Relaxed structures from a DFT study of an Al vacancy near the interface of Al2O3 on Al0.25Ga0.75N(0001)

They can include metastable forms and reference structures, such as a clean host or a free molecule. Learned potentials proposed many of the starting structures, and made any amorphous part.

A periodic cell (Al141Ga112H8N150O158, charge +1), relaxed in HSE06:
569
Lattice="11.037 11.47 0 -11.92 11.47 0 -0.3357 -0.4538 23.5157" pbc="T T T"
N -8.431 12.357 0.016
N 3.044 12.358 0.017
N -6.345 14.651 0.042
N 5.128 14.651 0.044
N 2.528 4 0.117
N -0.535 4.798 0.112
N -3.644 5.498 0.069
N 0.798 10.095 0.066
N 2.083 15.47 0.121
N -0.974 16.265 0.119
N -4.081 16.967 0.073
N 0.356 21.561 0.066
N 0.353 1.684 0.204
N 4.708 6.294 0.204
N -4.562 8.595 0.189
N 6.915 8.595 0.188
N -0.09 13.155 0.204
N -3.2 13.871 0.157
N 8.277 13.872 0.154
N 4.264 17.761 0.209
N 1.731 7.088 0.277
N -1.443 7.849 0.326
N -7.534 9.329 0.254
N 3.942 9.332 0.255
N -2.367 10.925 0.33
N 9.111 10.922 0.329
N -5.387 11.634 0.319
N 6.086 11.635 0.316
N 1.289 18.552 0.283
N -1.884 19.315 0.328
Ga -1.008 3.01 0.742
Al -6.746 12.931 0.721
Al 4.725 12.931 0.725
Ga -9.739 13.651 0.715
Ga 1.736 13.651 0.723
Ga -4.574 15.191 0.687
Ga 6.897 15.193 0.679
Ga 1.218 5.262 0.787
Ga -1.916 6.007 0.798
Ga -4.947 6.767 0.78
Al 3.483 7.577 0.844
Ga 0.351 8.357 0.85
Ga -8.914 10.622 0.75
Ga 2.561 10.627 0.758
Ga -0.526 11.343 0.807
Ga -1.448 14.478 0.753
Ga -7.6 15.938 0.759
Ga 3.872 15.936 0.766
Ga 0.775 16.724 0.804
Ga -2.353 17.471 0.808
Ga -5.385 18.236 0.779
Al 3.04 19.044 0.847
Ga -0.091 19.82 0.849
Ga -0.968 22.81 0.802
Ga -2.817 9.098 0.897
Ga 8.66 9.092 0.895
Al -5.818 9.838 0.861
Al 5.658 9.838 0.86
Al -3.64 12.191 0.881
Al 7.832 12.189 0.871
N -0.971 2.975 2.705
N 4.315 4.495 2.72
N 1.235 5.313 2.741
N -4.965 6.802 2.737
N 6.517 6.802 2.736
N 3.393 7.564 2.733
N -5.826 9.893 2.749
N 5.652 9.893 2.748
N -8.931 10.667 2.712
N 2.544 10.671 2.721
N 7.787 12.153 2.749
N -6.751 12.867 2.668
N 4.72 12.866 2.673
N -9.771 13.643 2.699
N 1.704 13.641 2.701
N -1.412 14.443 2.708
N -4.528 15.199 2.69
N 6.942 15.203 2.681
N 3.864 15.963 2.728
N 2.95 19.032 2.736
N -1.879 6.022 2.755
N 0.386 8.312 2.792
N -2.762 9.095 2.815
N 8.717 9.09 2.813
N -0.537 11.374 2.751
N 10.942 11.373 2.752
N -3.684 12.156 2.761
N 0.79 16.774 2.759
N -2.315 17.486 2.766
N -0.056 19.776 2.792
Ga 0.36 1.701 3.327
Ga 2.547 3.991 3.317
Ga -0.534 4.766 3.348
Ga -3.656 5.507 3.35
Ga 4.748 6.289 3.345
Ga -7.615 9.366 3.343
Ga 3.86 9.37 3.342
Al -5.421 11.654 3.333
Al 6.049 11.655 3.332
Al -8.475 12.396 3.315
Al 2.992 12.403 3.333
Ga 8.272 13.948 3.324
Ga -6.286 14.666 3.313
Ga 5.185 14.666 3.313
Ga 2.099 15.447 3.342
Ga 4.303 17.754 3.349
Al 1.676 7.052 3.366
Ga -1.418 7.813 3.375
Ga -4.532 8.581 3.402
Ga 6.945 8.581 3.4
Ga 0.802 10.12 3.394
Ga -2.321 10.893 3.389
Ga 9.147 10.89 3.373
Ga -0.084 13.171 3.352
Ga -3.191 13.948 3.351
Ga -0.978 16.219 3.378
Ga -4.095 16.975 3.354
Al 1.234 18.513 3.372
Ga -1.859 19.277 3.379
Ga 0.368 21.581 3.38
N -5.4 11.648 5.238
N 6.073 11.651 5.238
N -8.509 12.356 5.232
N 0.311 1.728 5.322
N -2.716 2.475 5.282
N 2.543 3.994 5.27
N -0.552 4.728 5.307
N -3.672 5.545 5.309
N -6.689 6.314 5.31
N 4.792 6.32 5.306
N 1.661 7.041 5.27
N -1.448 7.844 5.329
N -7.642 9.386 5.299
N 3.834 9.39 5.296
N -10.65 10.124 5.328
N 0.82 10.13 5.341
N -2.31 10.842 5.344
N 9.159 10.843 5.329
N 2.957 12.369 5.253
N -0.135 13.194 5.312
N -3.143 13.949 5.313
N -6.282 14.686 5.278
N 5.194 14.685 5.276
N 2.095 15.447 5.296
N -0.999 16.179 5.341
N -4.113 17.016 5.312
N 1.219 18.505 5.274
N -1.889 19.313 5.336
N -4.494 8.563 5.355
N 6.984 8.566 5.355
Al -0.994 2.98 5.848
Ga -0.096 -0.083 5.893
Ga 2.113 2.199 5.86
Ga -4.076 3.736 5.904
Ga 4.319 4.514 5.877
Ga 1.219 5.26 5.93
Ga -1.88 6.036 5.908
Al -4.954 6.808 5.904
Al 6.528 6.809 5.903
Ga -8.053 7.58 5.911
Ga 3.426 7.586 5.907
Ga 0.342 8.333 5.929
Al -2.749 9.091 5.925
Al 8.729 9.088 5.925
Ga -5.848 9.869 5.908
Ga 5.626 9.87 5.907
Al -8.928 10.628 5.913
Al 2.545 10.634 5.919
Ga -3.636 12.153 5.919
Ga 7.835 12.153 5.91
Ga -6.742 12.898 5.889
Ga 4.725 12.901 5.894
Ga 1.648 13.663 5.941
Al -1.421 14.43 5.944
Ga -4.508 15.206 5.913
Ga 3.869 15.978 5.885
Ga 0.775 16.722 5.946
Ga -2.32 17.497 5.919
Ga -0.096 19.796 5.931
Ga -0.535 11.392 5.958
N -1.2 3.122 7.732
N 4.286 4.515 7.826
N -4.95 6.81 7.795
N 6.535 6.81 7.794
N -2.731 9.107 7.824
N 8.742 9.093 7.828
N -8.911 10.599 7.827
N 2.563 10.609 7.822
N -6.746 12.914 7.848
N 4.711 12.917 7.849
N -9.563 13.778 7.796
N 3.818 15.969 7.829
N -1.009 22.619 7.826
N -4.067 3.709 7.865
N 1.249 5.235 7.921
N -1.87 6.033 7.857
N -8.048 7.62 7.868
N 3.431 7.627 7.864
N 0.344 8.322 7.881
N -5.894 9.878 7.86
N 5.58 9.877 7.858
N -0.502 11.422 7.918
N -3.634 12.179 7.881
N 7.832 12.175 7.883
N 1.612 13.697 7.921
N -1.424 14.377 7.857
N -4.484 15.173 7.869
N 0.805 16.691 7.925
N -2.305 17.483 7.863
N -0.091 19.769 7.887
Ga -6.722 6.296 8.413
Ga 4.766 6.317 8.412
Ga -4.518 8.619 8.436
Ga 6.949 8.615 8.437
Ga -6.289 14.708 8.436
Ga 5.161 14.708 8.436
Al -2.804 2.44 8.478
Al 2.598 4.046 8.497
Ga -0.563 4.78 8.522
Ga -3.645 5.53 8.462
Ga 1.678 7.073 8.504
Ga -1.426 7.813 8.502
Al -7.612 9.367 8.467
Al 3.851 9.383 8.465
Ga 0.806 10.101 8.532
Ga -2.284 10.892 8.498
Ga 9.134 10.875 8.531
Ga -5.406 11.657 8.5
Ga 6.038 11.659 8.501
Ga -8.482 12.348 8.531
Ga 2.946 12.392 8.507
Al -0.115 13.162 8.541
Al -3.171 13.922 8.457
Al 2.124 15.437 8.477
Ga -1.017 16.188 8.505
Ga -4.08 16.993 8.466
Ga 1.242 18.506 8.508
Ga -1.865 19.259 8.507
Ga -10.628 10.046 8.572
N -2.706 2.466 10.348
N -6.709 6.276 10.334
N 4.765 6.28 10.333
N -3.145 13.942 10.341
N 2.645 3.983 10.396
N -3.667 5.538 10.414
N -4.542 8.7 10.371
N 6.932 8.698 10.372
N -7.629 9.415 10.366
N 3.851 9.414 10.363
N -2.264 10.885 10.446
N -6.321 14.74 10.374
N 5.157 14.74 10.373
N 2.209 15.447 10.389
N -4.113 17.007 10.417
N -0.603 4.699 10.477
N 1.691 7.031 10.477
N -1.417 7.763 10.451
N -10.63 10.034 10.524
N 0.848 10.045 10.499
N 9.209 10.878 10.466
N -5.459 11.676 10.463
N 6.018 11.676 10.463
N -8.554 12.358 10.487
N 2.924 12.361 10.477
N -0.14 13.153 10.493
N -1.047 16.169 10.478
N 1.254 18.491 10.482
N -1.86 19.227 10.456
N 0.29 1.654 10.94
Ga -4.089 3.726 10.921
Ga 1.231 5.212 10.905
Ga -4.516 15.186 10.918
Ga 0.791 16.662 10.895
Al 4.391 4.567 10.993
Ga -4.978 6.87 10.96
Ga 6.501 6.865 10.962
Ga -7.982 7.594 10.973
Ga 3.494 7.601 10.974
Ga -2.734 9.112 11.003
Ga 8.736 9.089 11.012
Al -5.886 9.908 10.99
Al 5.587 9.907 10.991
Ga -6.783 12.984 11.036
Ga 4.676 12.983 11.027
Al -1.464 14.402 11.044
Al 3.936 16.031 10.989
Ga 2.145 2.246 11.123
Al -1.079 2.981 11.1
Ga 0.338 8.262 11.147
Al -8.924 10.593 11.131
Al 2.55 10.602 11.109
Ga -3.634 12.161 11.056
Ga 7.829 12.154 11.077
Ga 1.641 13.698 11.068
Ga -1.95 6.027 11.179
Ga -0.501 11.289 11.183
Ga -2.385 17.475 11.177
Ga -0.103 19.698 11.162
Ga -12.005 11.199 11.271
H -3.604 12.19 12.595
H 7.871 12.183 12.613
O 1.15 5.006 12.724
O 6.599 7.349 12.723
O -4.869 7.354 12.723
O -6.151 9.913 12.729
O 5.328 9.908 12.73
O -4.59 14.831 12.748
O 6.889 14.841 12.746
O 0.723 16.448 12.723
O -7.592 7.483 12.773
O 3.878 7.478 12.774
O -2.402 8.957 12.822
O -7.192 13.493 12.848
O 4.298 13.488 12.844
O -7.185 16.229 12.755
O 4.293 16.228 12.754
O -2.851 20.416 12.831
O -1.105 3.022 12.908
O -8.892 10.784 12.92
O 2.59 10.783 12.903
O -1.516 14.444 12.869
O 1.892 2.468 13.025
O -2.471 6.11 13.012
O 0.238 7.877 13.047
O -0.239 10.726 12.987
O 1.438 13.889 12.991
O -2.917 17.578 13.011
O -0.683 22.134 13.041
O -0.202 19.319 13.055
Al -3.312 7.648 13.563
Al 5.247 14.847 13.632
Al -6.228 14.85 13.635
Al -3.767 19.106 13.564
Al 0.495 3.6 13.698
Al -6.146 8.298 13.698
Al 5.324 8.295 13.699
Al 0.07 15.024 13.672
Al -2.76 2.856 13.794
Al 3.997 6.04 13.802
Al 0.839 6.384 13.798
Al -7.312 10.737 13.847
Al 4.16 10.736 13.84
Al -3.166 14.316 13.751
Al 3.563 17.514 13.797
Al 0.406 17.823 13.795
Al -0.897 9.197 13.949
Al -8.59 13.628 14.016
Al 2.887 13.621 13.985
Al -1.351 20.615 13.988
Al -10.334 11.122 14.226
Al 1.141 11.148 14.189
O -0.357 5.345 14.6
O -3.223 12.744 14.621
O 8.26 12.735 14.63
O -0.803 16.808 14.595
O 2.414 6.168 14.654
O 1.984 17.631 14.65
Al -2.142 5.707 14.808
O -4.502 8.564 14.754
O 6.973 8.557 14.757
O -6.368 11.875 14.82
O 5.113 11.869 14.817
Al -2.58 17.168 14.8
O -6.362 6.783 14.911
O 5.11 6.779 14.914
O -7.224 9.306 14.873
O 4.249 9.306 14.87
O -7.755 14.995 14.858
O 3.732 14.975 14.852
O -1.876 7.597 14.99
O -8.809 12.14 15.005
O 2.672 12.14 14.987
O -2.304 19.07 14.991
O 0.451 0.785 15.078
O -2.444 3.96 15.08
O 0.747 9.641 15.122
O -1.994 10.195 15.115
O 9.482 10.183 15.136
O 0.008 12.265 15.068
O -5.216 14.378 15.084
O 6.291 14.374 15.068
O -2.892 15.42 15.052
O 0.317 21.088 15.149
Al -1.744 11.917 15.262
Al 9.736 11.904 15.275
O 0.844 3.348 15.419
Al 6.615 12.54 15.441
Al -4.865 12.553 15.44
O 0.415 14.817 15.404
O -3.952 5.851 15.539
O -4.389 17.323 15.526
Al -3.462 9.544 15.842
Al 8.008 9.536 15.852
Al -4.958 7.242 16.011
Al 6.515 7.233 16.012
Al -3.972 4.139 16.198
Al -4.41 15.608 16.184
Al -0.118 4.74 16.345
Al -0.551 16.209 16.331
Al 2.363 6.346 16.426
O -4.198 11.01 16.409
O 7.272 11.003 16.416
Al -7.392 12.217 16.368
Al 4.083 12.218 16.357
Al 1.928 17.812 16.421
Al 0.554 1.926 16.57
Al -7.439 9.025 16.563
Al 4.034 9.027 16.56
Al 0.115 13.399 16.562
Al -7.559 15.326 16.601
Al 3.913 15.317 16.596
O -8.947 8.089 16.743
O 2.518 8.099 16.73
O -1.163 1.286 16.787
O -1.725 5.692 16.824
Al 0.991 9.105 16.774
O -1.603 12.758 16.78
O -2.166 17.156 16.817
Al 0.556 20.552 16.795
O 0.745 6.144 16.865
Al -1.83 7.471 16.917
O 0.306 17.619 16.852
Al -2.269 18.935 16.921
O -3.486 8.174 16.979
O -5.758 12.802 17.039
O 5.72 12.807 17.032
O -3.929 19.631 16.98
O -8.097 13.729 17.141
O 3.377 13.723 17.138
O -6.16 7.943 17.226
O 5.313 7.942 17.224
O -5.981 15.888 17.235
O 5.493 15.873 17.232
O 3.272 5.109 17.294
O -0.671 8.776 17.305
O -7.518 10.654 17.305
O 3.959 10.658 17.301
O 2.829 16.571 17.29
O -1.111 20.238 17.316
O -0.205 3.412 17.567
O -0.639 14.883 17.556
O -2.984 3.706 17.681
O -3.423 15.174 17.669
Al -4.749 11.752 17.934
Al 6.723 11.757 17.936
Al -1.864 2.386 17.962
O -10.407 12.795 18.009
O 1.071 12.797 18.004
Al -2.304 13.855 17.955
O -9.911 9.795 18.373
O 1.564 9.803 18.361
Al -2.398 5.247 18.57
O -3.427 12.574 18.649
Al -2.837 16.711 18.564
O 8.049 12.573 18.652
Al -8.655 13.702 18.82
Al 2.819 13.7 18.816
O -1.753 7.109 18.866
Al -6.411 7.581 18.949
Al 5.064 7.584 18.948
O -2.196 18.573 18.866
Al -1.196 9.216 18.978
Al -1.639 20.681 18.985
O -5.574 10.704 19.092
O 5.901 10.708 19.093
Al -10.396 11.379 19.107
Al 1.081 11.383 19.104
Al -6.03 16.017 19.058
Al 5.444 16.014 19.056
O 2.105 3.59 19.225
Al 2.925 5.22 19.249
O -2.795 10.018 19.22
O 8.683 10.016 19.223
Al -7.392 10.565 19.221
Al 4.082 10.568 19.218
O -0.633 10.927 19.186
O 1.663 15.059 19.222
Al 2.484 16.686 19.249
O -1.074 22.393 19.19
Al 0.276 3.36 19.347
O 4.647 5.921 19.307
O -7.736 8.727 19.272
O 3.738 8.731 19.264
Al -0.165 14.832 19.341
O 4.205 17.388 19.3
O 1.681 6.562 19.358
O 1.238 18.028 19.357
O -0.925 2.061 19.49
O -0.839 4.84 19.513
Al 1.941 8.366 19.527
O -8.522 11.991 19.475
O 2.954 11.992 19.473
O -1.365 13.533 19.483
O -7.136 14.666 19.532
O 4.34 14.663 19.531
O -1.277 16.308 19.503
Al 1.503 19.83 19.535
O -3.957 5.122 19.578
Al -2.074 11.864 19.57
Al 9.403 11.861 19.57
O -4.392 16.587 19.579
Al -0.186 6.575 19.699
Al -4.37 9.603 19.731
Al 7.105 9.606 19.731
Al -0.629 18.039 19.7
O -4.989 8.014 19.814
O 6.487 8.017 19.812
O 0.115 8.428 19.957
O -0.327 19.893 19.964
O -10.337 11.118 21.023
O 1.139 11.122 21.02
O 0.54 3.525 21.225
O 3.04 5.039 21.176
O -7.498 10.526 21.194
O 3.978 10.528 21.193
O -5.213 13.472 21.226
O 6.262 13.471 21.227
O 0.099 14.995 21.223
O 2.598 16.508 21.177
O 2.042 8.586 21.347
O -2.637 11.998 21.294
O 8.839 11.996 21.294
O -9.435 8.582 21.352
O -8.518 13.67 21.428
O 2.957 13.67 21.429
Al -6.7 14.326 21.418
Al 4.773 14.324 21.417
O -6.134 16.149 21.424
O 5.342 16.147 21.424
O -2.556 3.766 21.478
Al -3.899 5.045 21.515
O -0.67 6.291 21.461
O -4.248 9.672 21.501
O 7.227 9.674 21.501
Al -8.739 11.842 21.546
Al 2.736 11.843 21.549
O -2.994 15.235 21.482
Al -4.337 16.513 21.516
O -1.115 17.753 21.462
O -3.468 6.841 21.61
O -6.661 7.553 21.602
O 4.814 7.558 21.601
O -1.461 9.198 21.625
Al 0.469 9.519 21.63
O -3.913 18.311 21.61
O -1.905 20.664 21.626
Al 0.028 20.984 21.63
Al 2.236 3.554 21.746
Al -0.897 4.467 21.704
Al -1.336 15.931 21.715
Al -4.861 7.99 21.759
Al 6.615 7.991 21.757
Al -3.597 13.508 21.776
Al 7.879 13.508 21.772
Al 1.792 15.023 21.751
Al 4.462 5.813 21.851
Al -7.812 8.918 21.902
Al 3.662 8.922 21.903
Al 4.02 17.279 21.857
Al -1.859 7.462 22.015
Al -2.737 10.395 22.026
Al 8.74 10.392 22.024
Al -2.302 18.926 22.016
H 0.01 1.208 22.7
H -0.433 12.68 22.701
H 1.367 6.666 22.773
H -5.692 11.158 22.811
H 5.773 11.159 22.808
H 0.925 18.121 22.78
